First-principles data

With DFT (r2SCAN), we obtain for V2WRu5 (Pbam) a PDOS(EF) of vanadium 3d orbitals per eV per atom of V of 0.42, a PDOS(EF) of tungsten 5d orbitals per eV per atom of W of 0.22 and a PDOS(EF) of ruthenium 4d orbitals per eV per atom of Ru of 0.45.
With DFT (r2SCAN), we obtain for Th3P4-type Nd₃S₄ a PDOS(EF) of neodymium 5d orbitals per eV per atom of Nd of 1.30 and a PDOS(EF) of sulfur 3p orbitals per eV per atom of S of 0.12.
Calculations on Hf₂ZnAs (P2₁/m, monoclinic) with DFT (r2SCAN) yield a PDOS(EF) of hafnium 5d orbitals per eV per atom of Hf of 0.75, a PDOS(EF) of zinc 3d orbitals per eV per atom of Zn of 0.024, a PDOS(EF) of arsenic 4s orbitals per eV per atom of As of 0.008 and a PDOS(EF) of arsenic 4p orbitals per eV per atom of As of 0.055.
With DFT (r2SCAN), we obtain for MoCoGe (Pnma, orthorhombic) a PDOS(EF) of molybdenum 4d orbitals per eV per atom of Mo of 0.79, a PDOS(EF) of cobalt 3d orbitals per eV per atom of Co of 0.52, a PDOS(EF) of germanium 4s orbitals per eV per atom of Ge of 0.014 and a PDOS(EF) of germanium 4p orbitals per eV per atom of Ge of 0.054.
With r2SCAN+rVV10, we obtain for Cs2Au2UTe4 (C2/m) a PDOS(EF) of gold 5d orbitals per eV per atom of Au of 0.026, a PDOS(EF) of uranium 6d orbitals per eV per atom of U of 0.082, a PDOS(EF) of uranium 5f orbitals per eV per atom of U of 1.82, a PDOS(EF) of tellurium 5s orbitals per eV per atom of Te of 0.003 and a PDOS(EF) of tellurium 5p orbitals per eV per atom of Te of 0.12.
With DFT (r2SCAN), we obtain for Hf2Al (I4/mcm) a PDOS(EF) of hafnium 5d orbitals per eV per atom of Hf of 0.95 and a PDOS(EF) of aluminum 3p orbitals per eV per atom of Al of 0.49.
With DFT (r2SCAN), we obtain for Zr₄CoNiAs₂ (Pm, monoclinic) a PDOS(EF) of zirconium 4d orbitals per eV per atom of Zr of 0.65, a PDOS(EF) of cobalt 3d orbitals per eV per atom of Co of 0.50, a PDOS(EF) of nickel 3d orbitals per eV per atom of Ni of 0.38, a PDOS(EF) of arsenic 4s orbitals per eV per atom of As of 0.008 and a PDOS(EF) of arsenic 4p orbitals per eV per atom of As of 0.078.
Calculations on Nb₂FeCo₃ (P6₃/mmc, hexagonal) with DFT (r2SCAN) yield a PDOS(EF) of niobium 4d orbitals per eV per atom of Nb of 1.31, a PDOS(EF) of iron 3d orbitals per eV per atom of Fe of 0.44 and a PDOS(EF) of cobalt 3d orbitals per eV per atom of Co of 0.96.
Calculations on MgAg₂Al (P4/mmm, tetragonal) with DFT (r2SCAN) yield a PDOS(EF) of silver 4d orbitals per eV per atom of Ag of 0.030 and a PDOS(EF) of aluminum 3p orbitals per eV per atom of Al of 0.27.
Calculations on ScZrAl2 (Pmmm) with DFT (r2SCAN) yield a PDOS(EF) of scandium 3d orbitals per eV per atom of Sc of 0.96, a PDOS(EF) of zirconium 4d orbitals per eV per atom of Zr of 0.96 and a PDOS(EF) of aluminum 3p orbitals per eV per atom of Al of 0.27.
With DFT (r2SCAN), we obtain for Fe₄RuRh₁₅ (P4/mmm, tetragonal) a PDOS(EF) of iron 3d orbitals per eV per atom of Fe of 0.44, a PDOS(EF) of ruthenium 4d orbitals per eV per atom of Ru of 1.32 and a PDOS(EF) of rhodium 4d orbitals per eV per atom of Rh of 0.81.
Calculations on Sc3RuZn8 (R3m) with DFT (r2SCAN) yield a PDOS(EF) of scandium 3d orbitals per eV per atom of Sc of 0.96, a PDOS(EF) of ruthenium 4d orbitals per eV per atom of Ru of 0.56 and a PDOS(EF) of zinc 3d orbitals per eV per atom of Zn of 0.011.
With DFT (r2SCAN), we obtain for Ca₃Ag₄ (R-3, rhombohedral) a PDOS(EF) of calcium 3d orbitals per eV per atom of Ca of 0.39 and a PDOS(EF) of silver 4d orbitals per eV per atom of Ag of 0.023.
With DFT (r2SCAN), we obtain for La2MgIn (Fm-3m) a PDOS(EF) of lanthanum 5d orbitals per eV per atom of La of 1.32, a PDOS(EF) of lanthanum 4f orbitals per eV per atom of La of 0.092, a PDOS(EF) of indium 5s orbitals per eV per atom of In of 0.032 and a PDOS(EF) of indium 5p orbitals per eV per atom of In of 0.18.
Calculations on Ba4Ni3CoS8 (Amm2) with DFT (r2SCAN) yield a PDOS(EF) of barium 5d orbitals per eV per atom of Ba of 0.076, a PDOS(EF) of nickel 3d orbitals per eV per atom of Ni of 0.91, a PDOS(EF) of cobalt 3d orbitals per eV per atom of Co of 0.48 and a PDOS(EF) of sulfur 3p orbitals per eV per atom of S of 0.15.
With DFT (r2SCAN), we obtain for Ca₂LaAlO (P4/mmm, tetragonal) a PDOS(EF) of calcium 3d orbitals per eV per atom of Ca of 0.17, a PDOS(EF) of lanthanum 5d orbitals per eV per atom of La of 0.27, a PDOS(EF) of lanthanum 4f orbitals per eV per atom of La of 0.022, a PDOS(EF) of aluminum 3p orbitals per eV per atom of Al of 0.095 and a PDOS(EF) of oxygen 2p orbitals per eV per atom of O of 0.002.
Calculations on Y₃Ni₄Ga₄ (Immm, orthorhombic) with DFT (r2SCAN) yield a PDOS(EF) of yttrium 4d orbitals per eV per atom of Y of 0.68, a PDOS(EF) of nickel 3d orbitals per eV per atom of Ni of 0.57, a PDOS(EF) of gallium 4s orbitals per eV per atom of Ga of 0.040 and a PDOS(EF) of gallium 4p orbitals per eV per atom of Ga of 0.52.
Calculations on Mg₆PdCu (I4/mmm, tetragonal) with DFT (r2SCAN) yield a PDOS(EF) of palladium 4d orbitals per eV per atom of Pd of 0.099 and a PDOS(EF) of copper 3d orbitals per eV per atom of Cu of 0.044.
Calculations on Y₃Zn₂In₄ (C2/m, monoclinic) with DFT (r2SCAN) yield a PDOS(EF) of yttrium 4d orbitals per eV per atom of Y of 0.93, a PDOS(EF) of zinc 3d orbitals per eV per atom of Zn of 0.012, a PDOS(EF) of indium 5s orbitals per eV per atom of In of 0.010 and a PDOS(EF) of indium 5p orbitals per eV per atom of In of 0.26.
With DFT (r2SCAN), we obtain for YMg₆Ni₆ (Immm, orthorhombic) a PDOS(EF) of yttrium 4d orbitals per eV per atom of Y of 0.78 and a PDOS(EF) of nickel 3d orbitals per eV per atom of Ni of 0.49.
Calculations on Cu₆TiNbS₈ (P-4m2, tetragonal) with DFT (r2SCAN) yield a PDOS(EF) of copper 3d orbitals per eV per atom of Cu of 0.75, a PDOS(EF) of titanium 3d orbitals per eV per atom of Ti of 0.32, a PDOS(EF) of niobium 4d orbitals per eV per atom of Nb of 0.17 and a PDOS(EF) of sulfur 3p orbitals per eV per atom of S of 0.59.
With DFT (r2SCAN), we obtain for ScCoPtAl (F-43m, cubic) a PDOS(EF) of scandium 3d orbitals per eV per atom of Sc of 0.39, a PDOS(EF) of cobalt 3d orbitals per eV per atom of Co of 0.20, a PDOS(EF) of platinum 5d orbitals per eV per atom of Pt of 0.12 and a PDOS(EF) of aluminum 3p orbitals per eV per atom of Al of 0.22.
With r2SCAN+rVV10, we obtain for Cs₂IrI₂Cl₄ (I4/mmm, tetragonal) a PDOS(EF) of iridium 5d orbitals per eV per atom of Ir of 2.16, a PDOS(EF) of iodine 5p orbitals per eV per atom of I of 0.81 and a PDOS(EF) of chlorine 3p orbitals per eV per atom of Cl of 0.18.
Calculations on Y₄GeP₃ (Pm-3m, cubic) with DFT (r2SCAN) yield a PDOS(EF) of yttrium 4d orbitals per eV per atom of Y of 0.20, a PDOS(EF) of germanium 4s orbitals per eV per atom of Ge of 0.006, a PDOS(EF) of germanium 4p orbitals per eV per atom of Ge of 0.87 and a PDOS(EF) of phosphorus 3p orbitals per eV per atom of P of 0.15.
With r2SCAN+rVV10, we obtain for La₆Sb₃TeSe₂ (C2/m, monoclinic) a PDOS(EF) of lanthanum 5d orbitals per eV per atom of La of 0.61, a PDOS(EF) of lanthanum 4f orbitals per eV per atom of La of 0.12, a PDOS(EF) of antimony 5s orbitals per eV per atom of Sb of 0.002, a PDOS(EF) of antimony 5p orbitals per eV per atom of Sb of 0.089, a PDOS(EF) of tellurium 5s orbitals per eV per atom of Te of 0.004 and a PDOS(EF) of tellurium 5p orbitals per eV per atom of Te of 0.065.
Calculations on ScZr₂Sn (P4/mmm, tetragonal) with DFT (r2SCAN) yield a PDOS(EF) of scandium 3d orbitals per eV per atom of Sc of 1.09, a PDOS(EF) of zirconium 4d orbitals per eV per atom of Zr of 1.37, a PDOS(EF) of tin 5s orbitals per eV per atom of Sn of 0.015 and a PDOS(EF) of tin 5p orbitals per eV per atom of Sn of 0.30.
With DFT (r2SCAN), we obtain for Th₂CoAu (P2₁/m, monoclinic) a PDOS(EF) of thorium 6d orbitals per eV per atom of Th of 0.72, a PDOS(EF) of thorium 5f orbitals per eV per atom of Th of 0.19, a PDOS(EF) of cobalt 3d orbitals per eV per atom of Co of 0.40 and a PDOS(EF) of gold 5d orbitals per eV per atom of Au of 0.052.
Calculations on Zr2OsSi2 (P4/mbm) with DFT (r2SCAN) yield a PDOS(EF) of zirconium 4d orbitals per eV per atom of Zr of 0.43, a PDOS(EF) of osmium 5d orbitals per eV per atom of Os of 0.31 and a PDOS(EF) of silicon 3p orbitals per eV per atom of Si of 0.061.
With DFT (r2SCAN), we obtain for SrAu₄Ga₈Si (P4mm, tetragonal) a PDOS(EF) of strontium 4d orbitals per eV per atom of Sr of 0.36, a PDOS(EF) of gold 5d orbitals per eV per atom of Au of 0.076, a PDOS(EF) of gallium 4s orbitals per eV per atom of Ga of 0.081, a PDOS(EF) of gallium 4p orbitals per eV per atom of Ga of 0.29 and a PDOS(EF) of silicon 3p orbitals per eV per atom of Si of 0.36.
With DFT (r2SCAN), we obtain for La3IrIn3Ge2 (P-62m) a PDOS(EF) of germanium 4p orbitals per eV per atom of Ge of 0.065.
With r2SCAN+rVV10, we obtain for RbKFe₂P₂ (P4mm, tetragonal) a PDOS(EF) of iron 3d orbitals per eV per atom of Fe of 1.02 and a PDOS(EF) of phosphorus 3p orbitals per eV per atom of P of 0.10.
Calculations on ScPdB₄ (Pbam, orthorhombic) with DFT (r2SCAN) yield a PDOS(EF) of scandium 3d orbitals per eV per atom of Sc of 0.53, a PDOS(EF) of palladium 4d orbitals per eV per atom of Pd of 0.48 and a PDOS(EF) of boron 2p orbitals per eV per atom of B of 0.20.